Simulation summary

| Formula | Case | Functional | Remark | Minimum bond distance r_min(Si–O) [Å] | max. Si-O bond distance [Å] | Length of the Si-O bond to the adsorbed species [Å] |
|---|---|---|---|---|---|---|
| dried amorphous SiO2, with strained, exposed Si and 1.4 free OH per nm² | surface Si atom (bonded to 3 O, and to O of the adsorbate; 1.0 Å below the adsorbate-free surface's top heavy atom) beside reacted benzaldehyde (inserted into a surface Si-O bond), coverage 0.69 per nm² | r2SCAN+rVV10 | one small patch, and a learned potential made the glass; the surface is metastable, as it has a lower form; other products may be lower | 1.63 | 1.64 | 1.63 |